Simulation summary

Crystal & Symmetry & Theory & Remark & E_mix (ref. CsBr2 and CsI2, both C2/m) [meV/atom] \\
\hline
monoclinic ordered CsI0.5Br1.5 & Cm, #8 & HSE & doubtful: the cell and its end members may not have kept one structure & -44.60 \\